rev-vdW-DF2//r²SCAN+rVV10 predicts that the etch step (*Si)3Si• + SF4(g) → (*Si)3SiF + SF3(g) (the dangling bond taking F from SF4) on H-terminated Si(111) (one H per surface Si atom) (simulation cell of 1.15 nm²) (remark: not checked against measurements) has an adsorption energy before reaction (negative if bound) of -0.55 eV and a reaction energy (from the separated reactants to the adsorbed products, before desorption) of -1.96 eV.
r²SCAN+rVV10 gives the reaction O-H* + MoCl5 → O-MoCl4* + HCl (first ligand exchange) on α-cristobalite SiO2(101) with 4.9 single silanols per nm² (1.63 nm² cell) (remark: not checked against measurements) an adsorption energy before reaction (negative if bound) of -0.96 eV, a reaction energy (from the separated reactants to the separated products) of -0.53 eV, a reaction energy (from the separated reactants to the adsorbed products, before desorption) of -1.00 eV and a desorption energy of the gaseous product of 0.48 eV.